Calculated properties

the aluminum chromium niobium oxide AlCrNbO6 (space group P42nm, #102) was studied in r2SCAN+U, where its effective DOS N_v (T = 300 K) equals 6.3e+19 cm^-3, its ΔE to next VB (same spin) equals 0.00 eV and its energy separation between the spin-up and spin-down valence-band maxima equals 0.18 eV.
intermetallic La2IrZn2 (space group C2/m, #12) was studied in DFT (r2SCAN), where its rigidity modulus equals 20.8 GPa, its E-modulus equals 55.8 GPa, its lateral contraction ratio ν equals 0.34, its crystal density equals 8.14 g/cm³, its hydrostatic bulk modulus equals 58.3 GPa and its elastic anisotropy (universal index) equals 0.31.
Within DFT (r2SCAN), the palladium platinum boride PdPt5B3 (space group C2/m, #12) is found to have an imaginary part of the interband dielectric function at 0.5 eV of 21, an imaginary part of the interband dielectric function at 0.75 eV of 10, an imaginary part of the interband dielectric function at 1 eV of 7.9, an imaginary part of the interband dielectric function at 1.25 eV of 12, an imaginary part of the interband dielectric function at 1.5 eV of 17 and an imaginary part of the interband dielectric function at 2 eV of 16.
Within DFT (r2SCAN), intermetallic SrIrCuAl5 (space group Imm2, #44) is found to have a ħω_p (intraband, unscreened) of 4.50 eV, a minimum unscreened plasma energy over polarizations of 3.95 eV, a lowest plasmon frequency of 14.91 eV, a plasmonic FOM (−Re ε/Im ε) at 633 nm of 0.27, a solar-weighted absorptance of an optically thick sample of 38 % and a luminous transmittance T_lum for a 10 nm thin film of 24 %.
Within hybrid DFT (HSE06), KBa4Sb3O12 (space group Im-3m, #229) is found to have a calculated electronic band gap of 3.92 eV.
Within DFT (r2SCAN), the magnesium cobalt phosphide Mg4Co7P6 (space group Im-3m, #229) is found to have a D(E_F) of 0.32 per eV per atom.
Within r2SCAN+U, Li2MnCr2Ti2(PO4)6 (space group P-1) is found to have a calculated electronic band gap of 2.82 eV.
NiAu5 (space group C2/m) was studied in DFT (r2SCAN), where its abs(m_spin) on Ni (SOC) equals 0.63 μB.
the titanium tin carbide Ti6Sn2C (space group P-3m1, #164) was studied in DFT (r2SCAN), where its electron occupation of the 3d subshell per titanium atom equals 2.9, its occupied Ti 3d band centre relative to E_F equals -1.65 eV, its electron occupation of the 5s subshell per tin atom equals 1.4, its occupied Sn 5s band centre relative to E_F equals -8.38 eV, its electron occupation of the 5p subshell per tin atom equals 3.3 and its occupied Sn 5p band centre relative to E_F equals -3.11 eV.
strontium digermanide (space group P63mc, #186) was studied in DFT (r2SCAN), where its imaginary part of the interband dielectric function at 3 eV equals 27 and its imaginary part of the interband dielectric function at 5 eV equals 9.5.
Within r2SCAN+rVV10, KCaYBr6 (space group P-31c) is found to have an E(VB) − E(VB−1) of 0.00 eV.
Within DFT (r2SCAN), the strontium plutonium hafnium oxide Sr2PuHfO6 (space group C2/m, #12) is found to have an abs(m_spin) on Pu (SOC) of 3.37 μB and a total m_s (with SOC) of 3.84 μB per formula unit.
Within DFT (r2SCAN), GaMo4Te4Se4 (space group F-43m, #216) is found to have an abs(m_spin) on Mo (SOC) of 0.19 μB and a total m_s (with SOC) of 0.99 μB per formula unit.
Within DFT (r2SCAN), Sc6Sb3TeSe2 (space group C2/m, #12) is found to have an average interband ε₂ between 800 and 2500 nm of 6.5.
intermetallic La2YMg2 (space group Cmmm, #65) was studied in DFT (r2SCAN), where its E_f equals -0.03 eV/atom.
intermetallic YSc4Ag5 (space group P4/mmm, #123) was studied in DFT (r2SCAN), where its real part of the dielectric constant at a wavelength of 633 nm equals -2.4 and its Im(ε) at 633 nm equals 6.8.